Computed values

Compound & Symmetry & System & Functional & Remark & Result \\
\hline
AlGa3As4 & P3m1, trigonal & nitrogen incorporated on the arsenic sublattice (site 6 of 8), 1/24 substitution & BEEF-vdW & doubtful: it includes the strain energy of another functional's geometry & ΔE_sub 0.89 eV \\
LaCo2Ga5 & Immm & - & r2SCAN & - & average volume per atom 16.8 A^3/atom \\
thallium oxychloride & - & sulfur incorporated on the chlorine sublattice in a sheet, 1/8 substitution & PBEsol & doubtful & EA 7.12 eV \\
TaNaOCl4 & C2/m, monoclinic & - & MACE-MPA-0+D3(BJ) (machine-learned potential) & - & lowest zone-center optical phonon frequency (negative if imaginary) -49.55 cm⁻¹ \\
Y8C3NSe4 & R-3m, rhombohedral & zirconium incorporated on the yttrium sublattice (next to 2 C and 1 N), 12.5% Zr substitution & r2SCAN+SOC & - & N(E) within ~0.4 eV of EF 0.252 states/eV per atom \\
Ti6Al2O & Fm-3m & neutral Al vacancy, 36-atom cell & HSE06 & - & calculated E_gap (HOMO-LUMO) 0.000 eV \\
Al2GaP3 & P31m, trigonal & (10-10) surface plane, 17.3 Å thick film & PBEsol & - & VBM depth below vacuum 5.55 eV \\
Y6Rh5Pd & Cmmm & - & EV93 & - & N(E) within ~0.4 eV of EF 0.511 states/eV per atom \\
Mg3RhAg & C2/c & Cd substituting for Mg (next to 2 Ag, 9 Mg and 3 Rh), 1 in 18 & r2SCAN & - & lattice parameter along the a axis 4.573 Å; unit cell dimension b 16.38 Å; unit-cell edge length c 4.588 Å; mean dopant-site bond length (CN = 14) 3.057 Å; per-atom volume change ΔV/V0 -0.094 % \\
Sr2HfPbO6 & P21/c & (010) surface, 5.9 Å film & HSE06 & - & VBM depth below vacuum 6.05 eV \\
CaZnIn & Pnma & neutral In vacancy, 24-atom cell, from the pure elements & HSE06 & doubtful: it includes the strain energy of another functional's geometry & E_f 1.59 eV \\
L21 AlCu2Sc & - & tantalum incorporated on the scandium sublattice, 1/8 substitution & MACE-MPA-0 (machine-learned potential) & - & ΔE_sub 1.12 eV \\
SnInAg & R3m, rhombohedral & (11-20) surface plane, 5.0 Å thick film & HSE06 & doubtful: it includes the strain energy of another functional's geometry & E_surf 0.41 J m-2 \\
AuZn4Ga & P4/mmm & - & mTASK & - & N(E) within ~0.2 eV of EF 0.202 states/eV per atom \\
RhIr4Y2B4 & Fmmm, orthorhombic & - & LDA & doubtful: it includes the strain energy of another functional's geometry & heat of formation -0.74 eV atom⁻¹ \\
NiMnS4 & Imma, orthorhombic & nitrogen incorporated on the sulfur sublattice (next to 2 Mn and 1 Ni), 12.5% N substitution & HSE06 & not the ground state; doubtful: the result may have an error that comes from the set-up or the analysis & max. atomic spin moment ms 3.061 μB \\
Ni2PdCo & I-4m2, tetragonal & (100) surface plane, 5.4 Å thick film & PBEsol & - & E_surf 2.45 J m-2 \\
Nb2ZrMgO8 & P2, monoclinic & neutral niobium vacancy (site 2 of 2), 48-atom cell, μi = μi(pure element) & PBEsol & - & E_f 17.78 eV \\
AlWTa2C2 & P3m1, trigonal & hafnium incorporated on the tantalum sublattice (site 3 of 4), 1/16 substitution & r2SCAN & doubtful: the cells may differ in a second way, such as a distortion that only some of them made, so their differences needn't come from the stated change & ΔE_sub -0.81 eV \\
GaY6As2 & P-62m, hexagonal & (10-10) surface plane, 6.8 Å thick film & PET-MAD-S 1.6 (machine-learned potential) & - & E_surf 0.86 J m-2 \\
Sc6Ge2PTe3 & C2/m, monoclinic & neutral scandium vacancy (site 1 of 2), 36-atom cell, μi = μi(pure element) & OFR2 & doubtful: it includes the strain energy of another functional's geometry & E_f 3.50 eV \\
CsHO & Pnma, orthorhombic & - & HSE06 & - & calculated band gap 5.25 eV \\
Bi5SbTe9 & P3m1, trigonal & neutral bismuth vacancy (site 1 of 5), 45-atom supercell & r2SCAN+D3(BJ) & - & avg. 1NN radial relaxation around the defect (+ outward, − inward) -0.048 Å; largest displacement of a host atom 0.344 Å \\
Rb5Cl4I & C2/m & (100) surface, 20.5 Å film & HSE12s & - & EA 0.93 eV \\